gas-phase dissociative ionization e⁻ + RuCpMe → RuCp⁺ + CH3 + 2 e⁻ by r2SCAN-D4//ωB97X-D3(BJ) (remark: not checked against measurements) -> thermochemical threshold energy at 0 K 8.64 eV